First-principles data

[DD-r2SCAN] m-HfO2, complex formed by interstitial hydrogen and magnesium incorporated on the hafnium sublattice, net spin 0 μB at charge +1 and 1 μB at charge 0 (remark: one charge is never the lowest (negative U); one vibration describes it poorly; from an extrapolated curve; such barriers missed their lab check, and real ones can be far lower): Marcus capture barrier (electron capture at charge +1) = 0.07 eV
[HISS] Si dangling bond (backed by two O and one Si) with added O near the interface of SiO2 on Si(001) (model 2), 0.9 Å into the amorphous SiO2 from interface 1 (remark: one site in one model; the defect moves or rebonds away from this site; the site was built around H, so may be tight; a lower structure may be missing; the passivant also bonds to other atoms; not checked against measurements): binding energy (positive if bound) relative to a free O atom (charge +1 before and after) = 5.58 eV, binding energy (positive if bound) relative to a free O atom (Fermi level at the VBM of Si) = 5.58 eV, binding energy (positive if bound) relative to a free O atom (Fermi level at mid-gap of Si) = 5.58 eV, binding energy (positive if bound) relative to a free O atom (Fermi level at the CBM of Si) = 6.30 eV
[r2SCAN molecular dynamics] amorphous Si2N2O with 1.7 NH2, 3.4 OH and 3.4 NH per nm², recoil ejection of H from the surface, kick along the outward normal to the H atom, which has 1 H-O bond to the surface and lies 1.06 Å below the highest atom, 1.18 nm² cell at 0 K, one trajectory after a recoil of 7.368 eV (remark: a learned potential made the glass): gain in potential energy (at 1.45 fs) = 0.62 eV, gain in potential energy (at 3.05 fs) = 2.58 eV, gain in potential energy (at 5.04 fs) = 4.37 eV, gain in potential energy (at 9.26 fs) = 5.05 eV, gain in potential energy (at 21.58 fs) = 5.44 eV
[transition-state theory on HSE06-D3(BJ)//r2SCAN+rVV10] hydrogen-terminated GaN(000-1) surface, reaction CH3(g) + H* → CH4(g) (abstraction by a radical) at a surface N atom, H on three top atoms in four, 1.05 nm² cell (remark: r2SCAN+rVV10 missed its lab check on barriers): log10 of the rate of crossing the barrier in s⁻¹ (from the gas at 1 Torr, per free site, 700 °C) = 2.4, log10 of the rate of crossing the barrier in s⁻¹ (from the gas at 1 Torr, per free site, 900 °C) = 2.7, log10 of the rate of crossing the barrier in s⁻¹ (from the gas at 1 Torr, per free site, 1100 °C) = 3.0
[HSE06-D3(BJ)//r2SCAN+rVV10] HfF4(100), ligand transfer F* + SiBr4 → Br* + SiFBr3, which hands Br to a top Hf atom (originally bonded to 6 F), 1.52 nm² cell (remark: not checked against measurements; the product has a lower form): reaction energy (from the most strongly bound state found to the separated products) = 0.96 eV
[ωB97X-D3(BJ)] transition structure for IrH(SiH2Cl)Cl(CO)3 formation from IrH(CO)3 and SiH2Cl2 by gas-phase oxidative addition, singlet path: magnitude of the imaginary frequency = 165 cm-1, total Hirshfeld charge on the first reactant's atoms = 0.08 e
[binary-encounter-Bethe (BEB) theory on G0W0 levels//ωB97X-D3(BJ)] gaseous GaCl3(C2H4), name: trichloro(ethylene)gallium (remark: this method missed its lab check): peak total electron-impact ionization cross section = 17.9 Å²
[HSE06 ΔSCF on r2SCAN geometries] amorphous In-Ga-Zn-O (In:Ga:Zn = 3:2:1), O atom (of a hydroxyl; neighbours In at 2.16 Å (which has 6 O), In at 2.30 Å (5 O), In at 2.37 Å (6 O); H at 0.979 Å; 0.98 Å from the defect) at interstitial H (charge +1; as a hydroxyl; nearest metals In at 2.5 Å, In at 2.5 Å, In at 2.6 Å, In at 3.1 Å and Ga at 3.3 Å) (remark: a learned potential made the glass; without the cell's charged background, about 0.2 eV higher per unit of positive charge): core-level O 1s binding-energy shift (relative to its element's mean in the defect-free film) = 1.43 eV
[HSE06] hafnon (HfSiO4), diffusion of interstitial indium, path: the lowest for long-range travel along one line, charge +1 (remark: a rival form or path lies close; not checked against measurements): migration volume (positive if pressure raises the barrier) = 0.1 Å³, slope of the migration barrier with tensile biaxial strain in the (001) plane = 1 meV/%, slope of the migration barrier with tensile strain under uniaxial stress along [100] = 0 meV/%
[DD-r2SCAN] hexagonal La2O3 (space group P-3m1), nickel incorporated on the lanthanum sublattice, net spin 5 μB at charge +2 and 4 μB at charge +1 (remark: the same atoms are lower as another defect; the spin is unsure; such values missed their lab check): relaxation energy (charge +2, from the geometry of charge +1) = 1.08 eV, relaxation energy (charge +1, from the geometry of charge +2) = 1.32 eV
[LDA] Ruddlesden-Popper-type Ca5Ti4O13, stress-free, space group Cmc21, the ideal Ruddlesden-Popper cell's axes a ≤ b, single domain at 0 K and fixed strain (remark: the same calculation in r2SCAN+rVV10 missed its lab check; functionals disagree over twofold along one direction; the cell is polar, so this may be a frozen ferroelectric's response): lowest principal static permittivity = 38.1, middle principal static permittivity = 117, highest principal static permittivity = 143
[ωB97M-V/C-PCM//B3LYP-D4] aqueous-phase hydrolysis of the Si-O linkage by H3O⁺ in the SiF3-OSi(OH)3 cluster representing SiO2, 2 further explicit waters, etchant at 1 mol/L, an alternative to the lowest path found, associative path (remark: this method missed its lab check; probably too high, as the hydronium must stay beside the bond): Gibbs energy barrier at 25 °C (largest rise from the reactants or any minimum reached first) = 83.3 kJ/mol
[harmonic transition-state theory on optB88-vdW//rev-vdW-DF2] the reaction (CH3)2NNH2* → CH3N(CH2)NH2* + H* on Ru(0001) precovered with 11.8 F per nm², 1.02 nm² cell (remark: the same calculation in rev-vdW-DF2 missed its lab check on clean surfaces' barriers; the barrier may be too high, as the path starts above the reactants' lowest state; any barrier to entering the layer is left out; may be too fast, as any rise to the separated fragments isn't counted): log10 of the reaction probability per collision from the gas (300 °C, if the layer doesn't block it) = 0.0
[r2SCAN] HfZrO4 (space group Pc), La on Hf's site next to N on O's site, polar orthorhombic phase, Hf and Zr in alternate (001) planes, charge +2, at a 4-fold site of O, C1 symmetry, local vibrational mode: the 2nd highest of 2 (remark: may lie within the host's longitudinal optical band): share of the mode's kinetic energy (on the defect's N) = 0.24, share of the mode's kinetic energy (on a nearby O, the higher in share of 2 such) = 0.17, share of the mode's kinetic energy (on a nearby O, the lower in share of 2 such) = 0.07, share of the mode's kinetic energy (on an O 1.44 Å from the defect's N) = 0.06, share of the mode's kinetic energy (on an O 1.45 Å from the defect's N) = 0.05
[r2SCAN on HSE06 geometries] wurtzite AlN (space group P63mc), complex formed by sulfur incorporated on the nitrogen sublattice and beryllium incorporated on the aluminum sublattice, charge +1, spin 1/2, about Cs symmetry, nucleus: Al with 4 N at 1.89 to 1.90 Å, 1.9 Å from the atom with the most spin (remark: the isotropic part lacks core polarization): isotropic ²⁷Al hyperfine coupling a = -26.7 MHz, axial ²⁷Al hyperfine coupling b (A∥ = a + 2b) = 0.57 MHz
[ωB97M(2) with measured sublimation enthalpies and rev-vdW-DF2's formation energy of the solid] overall reaction Co(CO)4 (g) + 2SiH3Cl (g) → CoSi (s) + SiCl2 (g) + 4CO (g) + 3H2 (g) (remark: the same calculation in ωB97M-V missed its lab check): reaction enthalpy at 298 K = 3.03 eV
[HSE06 on r2SCAN geometries] amorphous gallium zinc oxide with an atomic Ga:Zn ratio of 1:2, H that isn't a hydroxyl's at an O vacancy holding one H (charge 0; with one electron trapped on metals) (remark: not checked against measurements; a learned potential made the glass; such forms are almost never the stable ones; some sites may ionize in a larger cell; some sites aren't minima in HSE06): isotropic ¹H hyperfine coupling (mean over 24 sites) = 53 MHz, isotropic ¹H hyperfine coupling (lowest of 24 sites) = 0.0 MHz, isotropic ¹H hyperfine coupling (highest of 24 sites) = 277 MHz, scatter (1σ) of the isotropic ¹H hyperfine coupling (over 24 sites) = 69 MHz, isotropic ¹H hyperfine coupling (mean over the 4 sites where it's bonded to 1 Ga) = 53 MHz, isotropic ¹H hyperfine coupling (mean over the 11 sites where it's bonded to 1 Ga and 1 Zn) = 33 MHz
[r2SCAN+rVV10] Sc,P-codoped polar orthorhombic HfO2 (Pca2₁) with 3.12% Sc and 3.12% P on the cation sites, stress-free, one quasi-random Hf30ScPO64 cell, uniform polarization reversal with the polar and spacer layers swapping roles (remark: another path to the same state is lower): volume per cation site (at the transition state) = 35.53 Å³, calculated band gap (at the transition state) = 4.91 eV
[r2SCAN+rVV10] initially bare diamond(100), with symmetric dimers (2×1), after adsorbing 11.9 HF per nm², removal of one surface atom as CF(g), 1.01 nm² cell (remark: not checked against measurements; an upper bound; r2SCAN+rVV10's magnetism here may be an artefact): removal energy (at the easiest site found, with any ligands taken from the surface) = 9.06 eV
[PBEsol on HSE06 geometries] α-Al2O3 (space group R-3c), complex formed by lanthanum incorporated on the aluminum sublattice and gallium incorporated on the aluminum sublattice, charge -1, spin 1/2, about C1 symmetry, nucleus: Al with 6 O at 1.84 to 1.98 Å, 3.67 Å from the atom with the most spin (remark: this charge is never the stable one; the isotropic part lacks core polarization): isotropic ²⁷Al hyperfine coupling a = 12.4 MHz, axial ²⁷Al hyperfine coupling b (A∥ = a + 2b) = 0.35 MHz
[rev-vdW-DF2 on r2SCAN+rVV10 geometries] a-SiC:H with 42 at.% H (modeled as Si40C44H60), reaction Si-C + HBr → Si-Br + H-C of one molecule with one Si-C bond, at one 1.88 Å bond picked as typical, with the attacked Si bonded to 4 C, and the leaving C to 2 H and 2 Si at angles of 107°, 108° and 111° to the bond (remark: not checked against measurements; the glass is a bond-switching model): energy of the molecule beside the bond before it reacts (relative to the free gas and the empty glass) = -0.27 eV
[LDA] polar orthorhombic Hf0.75Zr0.25O2 with Si substituting for 3.12% of the cations, stress-free, one quasi-random Hf23Zr8SiO64 cell, uniform polarization reversal with oxygen crossing the cation planes, through Pbcm (remark: not checked against measurements): switching barrier = 159.9 meV per formula unit, energy of the reversed state relative to the start, with the dopants left in place = -0.8 meV per formula unit, spontaneous polarization (half the charge switched along c) = 72.0 μC/cm²
[r2SCAN molecular dynamics] bare MgO(100), recoil ejection of Mg from the surface, kick 25° from the outward normal at a random open azimuth to the Mg atom, which has 5 Mg-O bonds to the surface and lies 0.04 Å below the highest atom, 1.41 nm² cell at 0 K (remark: not checked against measurements): outward kinetic energy left to the Mg once it has escaped (estimated after a recoil of 16.2 eV) = 0.35 eV, outward kinetic energy left to the Mg once it has escaped (estimated after a recoil of 17.59 eV) = 2.07 eV
[rev-vdW-DF2] CH3N(CH)CH adsorbed on the Al/Ru-terminated RuAl(110) surface (remark: this method missed its lab check): formation energy (against CH4(g), NH3(g) and H2(g)) = 3.09 eV
[RPBE on rescaled r2SCAN geometries] V (space group Im-3m), interstitial boron, under 1 bar each of B2H6 and H2, if no compound forms (remark: the same calculation in r2SCAN missed its lab check on heats of solution; run without spin, though r2SCAN would give the crystal moments; beyond the dilute limit, so only a formal value): log10 of the solubility in B atoms per host atom (100 °C) = 4.1, log10 of the solubility in B atoms per host atom (400 °C) = 4.8, log10 of the solubility in B atoms per host atom (800 °C) = 5.2
[ωB97X-D3(BJ)] gaseous Ti(CH2Ph)Cl3, name: (benzyl)trichlorotitanium: Hirshfeld charge on the Ti atom = 0.43 e, Hirshfeld charge on the benzyl ligand = 0.01 e, Hirshfeld charge on each Cl atom = -0.15 e
[DD-r2SCAN] 4H-SiC (space group P63mc), complex formed by a carbon-site vacancy and boron incorporated on the carbon sublattice, on the quasi-cubic site of C and the quasi-cubic site of C, net spin 0 μB at charge +1 and 1 μB at charge 0 (remark: such values missed their lab check): emission width at 0 K (electron capture at charge +1) = 0.35 eV, emission width at 0 K (hole capture at charge 0) = 0.42 eV
[rev-vdW-DF2//r2SCAN+rVV10] Si(110) with a single hydrogen atom chemisorbed on each first-layer silicon atom, etch step (*Si)(*SiH)2SiBr + HBr(g) → (*SiH)2SiBr2 + *SiH (HBr breaking the Si-Si back bond), 1.25 nm² cell (remark: not checked against measurements): adsorption energy before reaction (negative if bound) = -0.22 eV, reaction energy (from the separated reactants to the product) = -0.43 eV
[HSE06] an O vacancy near the interface of HfO2 on GaAs(110), 0.8 Å into the amorphous HfO2 from interface 1, the upper (110) face of GaAs against HfO2, at a site bonded to 1 Ga + 2 Hf (remark: one site in one model; one charge is only metastable; a lower structure may be missing; this method missed its lab check; includes rebonding): vertical level above valence band of GaAs (charge +2 to +1) = 0.53 eV, relaxation energy after the vertical transition (charge +2 to +1) = 0.69 eV, mass-weighted displacement ΔQ between the charge states (+2/+1) = 6.2 amu^½ Å
[transition-state theory with Eckart tunneling on ωB97M-V//ωB97X-D3(BJ)] the gas-phase abstraction Co(acac)2 + NH2 → Co(CH3C(O)CHC(CH2)O)(acac) + NH3, acac: acetylacetonate (remark: not checked against measurements): log10 of the rate constant in cm³ molecule⁻¹ s⁻¹ (100 °C, high-pressure limit) = -16.3, log10 of the rate constant in cm³ molecule⁻¹ s⁻¹ (200 °C, high-pressure limit) = -15.7, log10 of the rate constant in cm³ molecule⁻¹ s⁻¹ (300 °C, high-pressure limit) = -15.2, log10 of the rate constant in cm³ molecule⁻¹ s⁻¹ (400 °C, high-pressure limit) = -14.9
[r2SCAN] amorphous In-Ga oxide (In:Ga = 1:2), O atom (bonded to 3 Ga at 1.87 Å), defect-free, quenched sample 7 (remark: such values missed their lab check; a learned potential made the glass): quadrupole coupling C_Q of ¹⁷O = 6.33 MHz, field-gradient asymmetry η = 0.23
[RPBE on rescaled r2SCAN geometries] Mo3 Si1 (space group Pm-3n), interstitial chlorine, another low site, Cl next to 1 Si and 3 Mo, 1.39 Å from the nearest ideal Si site (remark: not checked against measurements): relative energy (above r2SCAN's most stable site, which has Cl next to 1 Si and 3 Mo; without zero-point energy) = 0.07 eV